{"formula": "CrLa₂O₄", "sg": "I4/mmm", "xc": "LDA", "density of states within about 0.2 eV of the Fermi level [states/eV per atom]": 0.344, "spin polarisation near the Fermi level [%]": -65.33, "largest spin moment on one atom [μB]": 2.033}